Simulation summary

Within r2SCAN+SOC, La$_2$Al$_2$TeSe$_3$ [Pm, no. 6] (same cell size and shape as La$_2$Ga$_2$TeSe$_3$) is found to have a theoretical minimum direct band gap of 0.907 eV.